DFT results

At the HSE06 level, the silicon-arsenic pair (Si_{C}–As_{Si}) in 4H-silicon carbide (4H polytype, charge 0, spin 1/2, on the hexagonal site of C and the quasi-cubic site of Si, about Cs symmetry, nucleus: C with 4 Si at 1.88 to 1.89 Å, 5.25 Å from the atom with the most spin) (remark: this charge is never the stable one) shows an isotropic ¹³C hyperfine coupling a of 10.7 MHz, an axial ¹³C hyperfine coupling b (A∥ = a + 2b) of 0.18 MHz, a net spin on the atom (in its Voronoi cell) of 0.002 electrons and a net s spin on the atom (in its PAW sphere) of 0.001 electrons.

According to r²SCAN on HSE06 geometries, the tin-beryllium pair (Sn_{C}–Be_{C}) in cubic diamond (carbon) (charge +1, spin 1/2, about Cs symmetry, nucleus: C with 4 C at 1.53 to 1.55 Å, 2.36 Å from the atom with the most spin, mean of 2 alike) (remark: in a test radical the isotropic part was over 25% off the all-electron value) has an isotropic ¹³C hyperfine coupling a of 9.50 MHz and an axial ¹³C hyperfine coupling b (A∥ = a + 2b) of 2.67 MHz.